Within HSE06 hybrid DFT, a technetium-for-hafnium substitution in monoclinic HfO2 (charge +2, spin 1/2, about C1 symmetry, nucleus: O with 1 Tc at 1.98 Å and 2 Hf at 2.10 to 2.12 Å, 1.98 Å from the atom with the most spin) is found to have an isotropic ¹⁷O hyperfine coupling a of -0.07 MHz, an axial ¹⁷O hyperfine coupling b (A∥ = a + 2b) of -4.83 MHz, a quadrupole coupling eQVzz/h of ¹⁷O of -5.35 MHz, a field-gradient asymmetry η of 0.31, a net spin on the atom (in its Voronoi cell) of 0.012 electrons and a net p spin on the atom (in its PAW sphere) of 0.002 electrons.
Within DD-PBE0 on HSE06 geometries, Co on Zr's site in monoclinic ZrO2 (P21/c) (charge +2, spin 5/2, about C1 symmetry, nucleus: O with 3 Zr at 2.15 to 2.23 Å, 2.93 Å from the atom with the most spin) (remark: a lower, rearranged state exists; the ground state is unsure) is found to have an isotropic ¹⁷O hyperfine coupling a of -9.04 MHz, an axial ¹⁷O hyperfine coupling b (A∥ = a + 2b) of -23.8 MHz, a quadrupole coupling eQVzz/h of ¹⁷O of -12.7 MHz and a net spin on the atom (in its Voronoi cell) of 0.770 electrons.
Within HSE06 hybrid DFT, hydrogen in an interstitial position neighboring an aluminum monovacancy in θ-Al2O3 (C2/m) (charge 0, spin 1, on the Al site with 4 O at a mean 1.77 Å, about C1 symmetry, nucleus: O with 4 Al at 1.80 to 2.03 Å, 2.64 Å from the atom with the most spin) is found to have an isotropic ¹⁷O hyperfine coupling a of -3.35 MHz, an axial ¹⁷O hyperfine coupling b (A∥ = a + 2b) of -2.77 MHz, a quadrupole coupling eQVzz/h of ¹⁷O of -0.97 MHz, a field-gradient asymmetry η of 0.68, a net spin on the atom (in its Voronoi cell) of 0.029 electrons and a net s spin on the atom (in its PAW sphere) of 0.001 electrons.